The Ge-N pair (Ge_Al–N_O) in alpha-aluminium oxide (space group R3̄c) (defect charge 0, C1 point symmetry) was studied in r²SCAN, where its N–Ge bond length at the defect equals 1.786 Å and its net spin magnetic moment equals 0 μB.